Calculated properties

At the r2SCAN (on a learned potential's structures, which DFT didn't relax again where its forces were small, with any size correction from that potential's own relaxations) level, double perovskite Ba₂ScTaO₆ (Fm3̄m) shows an interstitial Cu migration barrier along the lowest-energy path of 0.858 eV. According to HSEsol, Sc₇In₈TiSe₁₆ (C2/m) has a ρ of 5.40 g/cm^3 and a decomposition energy (negative if stable) of 53 meV/atom.